Simulation summary

* Mg₂MoSe₃ (P1, #1): r²SCAN+rVV10 ΔEf -1.14 eV per atom
* F₂OPt (Pbcn, #60): r²SCAN+rVV10 ΔEf -1.16 eV per atom
* Ba₂O₅Sr₃ (C2/m, #12): r2SCAN ΔEf -2.87 eV per atom
* As₅CdCuSi₃ (P1, #1), spin polarisation off: r²SCAN+rVV10 ΔEf -0.12 eV per atom
* K₈Nb₃O₂₄Ru₄Sb (Pm-3m, #221): r2SCAN ΔEf -1.94 eV per atom
* BiCo₂Se₅Y (Pm, #6): r²SCAN+rVV10 ΔEf -0.80 eV per atom
* Mg₂O₄Ta (P1, #1): r2SCAN ΔEf -2.91 eV per atom
* AsBO₃Se (P-1, #2): r²SCAN+rVV10 ΔEf -1.58 eV per atom